Calculated properties

According to the bands' velocities (r²SCAN, with PBEsol's spin-orbit correction), Hf$_2$CBi [P6$_3$/mmc] (spin-orbit: if heavy) has a plasma energy ħω_p calculated with r2SCAN, including any SOC shift of 5.30 eV.
According to the bands' velocities (r²SCAN, with PBEsol's spin-orbit correction), Hf3InN [Cmcm] has a plasma energy ħω_p calculated with r2SCAN, including any SOC shift of 3.68 eV.
At the the bands' velocities (r²SCAN, with PBEsol's spin-orbit correction) level, Hf$_2$ZrC$_2$ [R$\bar{3}$m] shows a plasma energy ħω_p calculated with r2SCAN, including any SOC shift of 3.54 eV.
According to the bands' velocities (r²SCAN, with PBEsol's spin-orbit correction), CaPtGe [Pnma] has a plasma energy ħω_p calculated with r2SCAN, including any SOC shift of 3.80 eV.